Computed values

formula & space group & system & theory & remark & result \\
\hline
ZnCdGaAl3O8 & R3m & neutral F interstitial, 28-atom cell & PBEsol & - & net spin magnetisation per cell 1 Bohr magnetons; largest on-site spin moment 0.477 Bohr magnetons \\
cristobalite-like BPO$_{4}$ & - & neutral P$_{\mathrm{i}}$, supercell size: 30 atoms & mBJ & - & net spin magnetisation per cell 1 Bohr magnetons; largest on-site spin moment 0.412 Bohr magnetons \\
GeSi$_{2}$ & Cm, No. 8 & neutral V$_{\mathrm{Si}}$ (site 3 of 8), supercell size: 36 atoms & HSE06 & - & net spin magnetisation per cell 0.000 Bohr magnetons; largest on-site spin moment 0.003 Bohr magnetons \\
vacancy-ordered double perovskite SnCs$_{2}$Br$_{6}$ & Fm$\bar{3}$m, No. 225 & Se$_{\mathrm{Br}}$, x_Se = 4.17% & PBE+D3(BJ) & - & net spin magnetisation per cell 1 Bohr magnetons; largest on-site spin moment 0.835 Bohr magnetons \\
Mg$_{3}$H$_{2}$Cl$_{4}$ & I4/mmm, No. 139 & neutral V$_{\mathrm{Mg}}$ (6-fold site), supercell size: 36 atoms & PBEsol & - & net spin magnetisation per cell 2 Bohr magnetons \\
Be3ZnO4 & I-42m & neutral Be vacancy (site 2 of 2), under +0.5% of biaxial strain in the (001) plane, 40-atom cell & optB88-vdW & - & net spin magnetisation per cell 2 Bohr magnetons; largest on-site spin moment 0.240 Bohr magnetons \\
Cd$_{6}$S$_{5}$Se & P3m1, No. 156 & P$_{\mathrm{Se}}$, 1/4 substitution & r2SCAN+D3(BJ)-ATM & doubtful: the moment doesn't fit the electron count, so bands are partly filled on this k-mesh & net spin magnetisation per cell 0.778 Bohr magnetons; largest on-site spin moment 0.240 Bohr magnetons \\
chalcopyrite InAgSe$_{2}$ & I$\bar{4}$2d, No. 122 & neutral Se$_{\mathrm{Ag}}$, supercell size: 32 atoms & r2SCAN & - & net spin magnetisation per cell 1 Bohr magnetons; largest on-site spin moment 0.362 Bohr magnetons \\